## free-standing (101) slab of tetragonal (P42/nmc) Hf0.5Zr0.5O2 with 6 cation layers, indexed on a 3.6 × 3.6 × 5.2 Å cell, Hf and Zr in alternate planes, bare, doped with 1 N for O and 1 F for O per 45 Å² cell, dopants in the second cation layer
PBEsol on r²SCAN+rVV10 geometries results
remark: not checked against measurements; the doped film is only metastable
E_sol(N), HF and NH3 consumed, H2O released: 1.450 eV per N
change in vacuum-level offset upon doping (face nearer the dopants minus far face): -0.75 eV